three-coordinated Si defect (2 × Si, 1 × O neighbors) near the interface of Si(001) with HfO2, 0.4 Å into the Si from interface 1, the upper (001) face of Si against HfO2, total charge 0, reaction: Si-H + NH3 → Si-NH2 + H2 by r2SCAN+rVV10 (remark: one path at one site in one model; not checked against measurements) -> barrier for the forward reaction 1.47 eV